{"compound": "FrAsSe3(100)", "space_group": "P21", "system": "19.8 Å thick", "method": "HSE06 hybrid DFT", "theoretical minimum direct energy gap [eV]": 1.492}
{"compound": "CdZn5S5Te", "space_group": "P3m1", "system": "neutral Zn vacancy (site 1 of 5), pure-element reservoirs, 36-atom supercell", "method": "DFT (PBEsol)", "energy of formation [eV]": 3.45}
{"compound": "MgAu5As", "space_group": "P4/mmm", "method": "TM", "density of states within about 0.4 eV of the Fermi energy [states/eV per atom]": 0.373}
{"compound": "Y2Hf2Ir3(10-11)", "space_group": "R-3m", "system": "3.9 Å thick", "method": "r2SCAN meta-GGA", "specific surface energy [J m-2]": 1.84}